{"formula": "Li8Pb2Bi", "sg": "#166", "xc": "r²SCAN", "E_f [eV/atom]": -0.47}
{"formula": "K4Te2(CO3)", "sg": "#164", "xc": "r²SCAN", "E_f [eV/atom]": -1.54}
{"formula": "Na3GdMn2O6", "sg": "#12", "xc": "r2SCAN+U+rVV10", "E_f [eV/atom]": -2.30}
{"formula": "Rb2FeI4", "sg": "#11", "xc": "r2SCAN+rVV10", "E_f [eV/atom]": -1.12}
{"formula": "Rb2VNCl5", "sg": "#139", "xc": "r2SCAN+rVV10", "E_f [eV/atom]": -1.80}
{"formula": "CrCl3", "sg": "#193", "xc": "r2SCAN+rVV10", "E_f [eV/atom]": -1.55, "experiment": "CrCl3 (hexagonal): formation enthalpy -563.2 kJ/mol, or -1.459 eV/atom (298 K)"}
{"formula": "Ba(OH)2", "sg": "#19", "xc": "GGA-PBE", "E_f [eV/atom]": -1.78, "experiment": "Ba(OH)2 (phase not stated): formation enthalpy -945 kJ/mol (298 K)"}
{"formula": "AgUF6", "sg": "#84", "xc": "r²SCAN", "E_f [eV/atom]": -3.17}
{"formula": "K4ZnP2", "sg": "#166", "xc": "r²SCAN", "E_f [eV/atom]": -0.53}
{"formula": "ErRu2In", "sg": "#225", "xc": "r²SCAN", "E_f [eV/atom]": -0.23}
{"formula": "LiMnSn2O6", "sg": "#12", "xc": "r2SCAN+U", "E_f [eV/atom]": -1.91}
{"formula": "Ba2LaBiO6", "sg": "#12", "xc": "GGA-PBE", "E_f [eV/atom]": -2.36}
{"formula": "YRh2B", "sg": "Pnma", "xc": "r²SCAN", "E_f [eV/atom]": -0.62}
{"formula": "Sr3Fe2O5", "sg": "#71", "xc": "HSE06+D3", "E_f [eV/atom]": -2.46}
{"formula": "Ag2CdSiPo4", "sg": "#82", "xc": "r2SCAN+rVV10", "E_f [eV/atom]": 0.03}
{"formula": "Ni3Tl2S2", "sg": "#166", "xc": "GGA-PBEsol", "E_f [eV/atom]": -0.33}